DFT results

crystal	space group	case	theory	remark	result
hexagonal Ru	No. 194	substitutional Cu-S pair (both on Ru sites), supercell of 96 sites, pair distance 3.42 Å, ideal sites 3.79 Å apart, 4 shared host neighbours	r²SCAN	-	minimum S-Ru distance 2.34 angstrom; displacement of S from the ideal lattice site 0.51 angstrom
tetragonal RuO<sub>2</sub>	No. 136	one S atom captured by the O monovacancy, S adjacent to 3 Ru and 1 O	r²SCAN	run without spin, though r2SCAN would give the crystal moments	minimum S-Ru distance 2.11 angstrom; minimum S-O distance 2.55 angstrom; S–vacancy distance (vacancy on the nearest ideal O site) 0.06 angstrom